Computed values

| Compound | System | Theory | Remark | Result |
|---|---|---|---|---|
| amorphous phase of In-Ga-Zn-O with 1:4:1 cation stoichiometry | O atom (bonded to 3 Ga at 1.81 to 1.95 Å), quenched structure 8, no defects | r²SCAN | such values missed their lab check; a learned potential made the glass | quadrupole coupling C_Q of ¹⁷O 4.89 MHz; field-gradient asymmetry η 0.79 |
| Si0.5Ge0.5(100)-(2×1), with one Cl on each dimer atom | etch step Cl(g) → Cl (on its neighbour Si), with none of the surface's bonds parted (the first reaction of Cl• near the Si-Si back bond of (*GeCl)(*Si)2SiCl), near the site: one Si atom starts bonded to Si at 2.35, Ge at 2.38, Ge at 2.40, Ge at 2.40 Å, 1.22 nm² cell | r²SCAN+rVV10 | its electronic state is in doubt; one random arrangement of the alloy; the etchant has already bound at the start; the saddle may be that of another motion | zero-point correction to the activation barrier (from the start of the path) -0.01 eV |
| an extra La atom in amorphous Al3O3N | charge +3, mean over cells | r²SCAN | a learned potential made the glass | Bader charge of La (at the transition state of migration) 2.02 e; net spin moment (at the transition state of migration) 0.0 μB; distance from La to its nearest atom (at the transition state of migration) 2.19 Å; strain energy of the glass (at the transition state of migration) 7.95 eV |
| amorphous In-Ga oxide (In:Ga = 2:1) | O atom (bonded to 1 In and 2 Ga; 2.98 Å from the defect) at interstitial H (charge -1; as H on metal; nearest metals In at 1.8 Å, In at 1.8 Å, Ga at 3.0 Å, Ga at 3.1 Å and In at 3.3 Å) | r²SCAN | not checked against measurements; a learned potential made the glass; usually not the lowest form at this charge; without the cell's charged background, about 0.2 eV higher per unit of positive charge; with the core hole its sign may differ | initial-state O 1s binding-energy shift (relative to its element's mean in the defect-free film) 0.16 eV; initial-state O 1s binding-energy shift (relative to the same atom without the defect) 0.08 eV |
| Pca2_1 ZrO<sub>2</sub>(111) ferroelectric capacitor with Ag(111) electrodes under short-circuit boundary conditions | 6 cation planes thick, fcc Ag strained to fit the film, abrupt single-domain model, polarization counted from cubic fluorite, at the interface that the polarization points toward | r²SCAN+rVV10 | not checked against measurements; the electrode is strained by up to 6.2% | distance from the film's outermost cations to the electrode's first plane 3.12 Å; buckling of the electrode's first plane 0.25 Å; Bader charge of the nearer half of the electrode -0.61 e/nm²; mean Bader charge of the film's outermost O -1.32 e; greatest height of the film's O beyond its outermost cations 0.88 Å |
| SiH3N(CH3)2 adsorbed on Si-terminated IrSi(011) (axes b < a < c) precovered with 3.8 N(CH3)2 per nm² | cell cross-section 1.57 nm^2 | rev-vdW-DF2 | the layer rearranges into a higher form than its reference, and a lower one may exist; it may split as it lands | shortest bond from adsorbate N to surface Si 2.01 Å; C-N bond length within the adsorbate 1.49 Å; N-Si bond length within the adsorbate 1.83 Å; longest Si-H bond length within the adsorbate 1.50 Å |
| gaseous Al(OSiH3) | name: (siloxo)aluminium | binary-encounter-Bethe (BEB) theory on G0W0 levels//ωB97X-D3(BJ) | not checked against measurements | total electron-impact ionization cross section at 70 eV 9.18 Å²; total electron-impact ionization cross section at 100 eV 8.65 Å²; total electron-impact ionization cross section at 200 eV 6.58 Å²; total electron-impact ionization cross section at 500 eV 3.74 Å²; total electron-impact ionization cross section at 1000 eV 2.24 Å² |
| Mn substituted for Ti at the (113) twin boundary in TiSi<sub>2</sub> (C54 structure) | 1.4 solute atoms per nm², axes named a < b < c | r²SCAN | the functionals differ on the solute's moment | magnetic moment of the Mn solute 1.64 μB |